According to DFT (r2SCAN), K$_{3}$MnO$_{3}$ [#14] has a mean Mn spin moment together with the spin it induces in its surroundings of 3.95 μB.
According to DFT (r2SCAN), AuS$_{4}$Ti$_{2}$ [#227] has a mean Ti spin moment together with the spin it induces in its surroundings of 0.44 μB.
According to r2SCAN+U+rVV10, Cl$_{2}$F$_{2}$NiTl$_{2}$ [#12] has a mean Ni spin moment together with the spin it induces in its surroundings of 2 μB.
At the DFT (r2SCAN) level, BaCaFe4O8 [P-31m] shows a mean Fe spin moment together with the spin it induces in its surroundings of 4.57 μB.
At the r2SCAN+U+rVV10 level, Cl$_{7}$Mn$_{2}$Na$_{2}$ [#12] shows a mean Mn spin moment together with the spin it induces in its surroundings of 4.5 μB.
At the r2SCAN+U+rVV10 level, Cl$_{6}$MoNaRb$_{2}$ [#225] shows a mean Mo spin moment together with the spin it induces in its surroundings of 3 μB.
According to r2SCAN+U+rVV10, CoMn$_{5}$O$_{12}$ [#12] has a mean Co spin moment together with the spin it induces in its surroundings of 1 μB.
According to DFT (r2SCAN), CaMg6NiO8 [P4/mmm] has a mean Ni spin moment together with the spin it induces in its surroundings of 1.86 μB.
According to r2SCAN+U, FeIF3 [P21/c] has a mean Fe spin moment together with the spin it induces in its surroundings of 5 μB.
According to r2SCAN+U+rVV10, F$_{8}$MoSn$_{2}$ [#2] has a mean Mo spin moment together with the spin it induces in its surroundings of 2 μB.
At the DFT (r2SCAN) level, Nb$_{2}$O$_{9}$Ra$_{3}$V [#164] shows a mean V spin moment together with the spin it induces in its surroundings of 2.89 μB.
According to r2SCAN+U+rVV10, Cl$_{8}$Co$_{2}$LiTl$_{3}$ [#164] has a mean Co spin moment together with the spin it induces in its surroundings of 3 μB.
According to r2SCAN+rVV10, K$_{2}$NiS$_{4}$V [#70] has a mean Ni spin moment together with the spin it induces in its surroundings of 1 μB.
According to r2SCAN+U, CrLiO$_{6}$Y$_{2}$ [#14] has a mean Cr spin moment together with the spin it induces in its surroundings of 1 μB.
According to DFT (r2SCAN), CoCr$_{2}$Ir [#139] (remark: With all its spins parallel, the crystal lies 191 meV per spin above this order in r2SCAN, which is far less than in the model. So its spins don't follow the model, and none of these values can be relied on) has a mean Cr spin moment together with the spin it induces in its surroundings of 2.65 μB and a mean Co spin moment together with the spin it induces in its surroundings of 1.58 μB.
According to DFT (r2SCAN), Ba$_{3}$Ir$_{2}$O$_{9}$Y [#164] has a mean Ir spin moment together with the spin it induces in its surroundings of 1.49 μB.